DFT results

Formula, Space group, Case, Method, Result, experiment
Fe5Ga3, Cmmm, "Ru_Fe (site 3 of 3), 1-in-20 replacement", GGA-PBEsol, a-axis length 7.024 angstrom; unit-cell parameter b 7.419 angstrom; c-axis lattice parameter 3.673 angstrom; average distance from the impurity site to the 12 nearest atoms 2.609 angstrom; volumetric strain based on volume per atom 1.001 %, -
Ta4InC2As, P-6m2, -, r²SCAN, a-axis length 3.244 angstrom; c-axis lattice parameter 13.08 angstrom, -
BaMgGe, P213, -, HSE, a-axis length 7.277 angstrom; crystal density 4.038 g/cm³; average nearest-neighbor distance ⟨d_NN⟩ 2.921 angstrom; minimum interatomic distance 2.695 angstrom, "BaMgGe (anti-PbFCl type, P4/nmm): density 4.56 g/cm³ (from cell volume, X-ray)"
cubic NbC, -, "Mg_Nb, 1-in-16 replacement", r²SCAN, a-axis length 4.480 angstrom; average distance from the impurity site to the 6 nearest atoms 2.254 angstrom; volumetric strain based on volume per atom -0.106 %, -
Co6NiCu5, Pm, "Mn_Co (site 3 of 6), 1-in-12 replacement", r²SCAN, a-axis length 4.379 angstrom; unit-cell parameter b 4.107 angstrom; c-axis lattice parameter 7.512 angstrom; average distance from the impurity site to the 12 nearest atoms 2.545 angstrom; volumetric strain based on volume per atom 1.274 %, -
ScHfTi2Sb2, I4mm, "Mo_Ti, 1-in-10 replacement", r²SCAN, a-axis length 3.998 angstrom; c-axis lattice parameter 15.31 angstrom; average distance from the impurity site to the 8 nearest atoms 2.811 angstrom; volumetric strain based on volume per atom -0.381 %, -
Ag13In3, Amm2, -, r²SCAN, a-axis length 8.362 angstrom; unit-cell parameter b 8.163 angstrom; c-axis lattice parameter 8.500 angstrom, -
RbClF, I4/mmm, -, HSE, a-axis length 4.020 angstrom; c-axis lattice parameter 19.11 angstrom; crystal density 3.010 g/cm³; average nearest-neighbor distance ⟨d_NN⟩ 2.430 angstrom; minimum interatomic distance 2.025 angstrom, -
Ag2CuAl2, R-3m, -, r²SCAN, a-axis length 2.863 angstrom; c-axis lattice parameter 32.53 angstrom; crystal density 7.189 g/cm³; average nearest-neighbor distance ⟨d_NN⟩ 2.657 angstrom; minimum interatomic distance 2.577 angstrom, -
merenskyite (PdTe2), -, "W_Pd, 1-in-9 replacement", r²SCAN, a-axis length 4.040 angstrom; c-axis lattice parameter 5.405 angstrom; average distance from the impurity site to the 6 nearest atoms 2.709 angstrom; volumetric strain based on volume per atom 1.919 %, -
Cs2NaMnH6, P-3m1, -, HSE, a-axis length 6.313 angstrom; c-axis lattice parameter 5.591 angstrom; crystal density 3.010 g/cm³; average nearest-neighbor distance ⟨d_NN⟩ 2.024 angstrom; minimum interatomic distance 1.685 angstrom, -
Ti3Ir2Sn3, P-62m, "W substituting for Ti, 1 in 9", r²SCAN, a-axis length 7.455 angstrom; c-axis lattice parameter 2.951 angstrom; average distance from the impurity site to the 12 nearest atoms 2.885 angstrom; volumetric strain based on volume per atom -0.207 %, -